Calculated properties

Ba5Ta4O15 (space group P-3m1) by LDA → calculated direct band gap 3.07 eV